Within DFT (r2SCAN), RbBeAs (P-6m2) is found to have a volume of 24.4 Å³ per atom.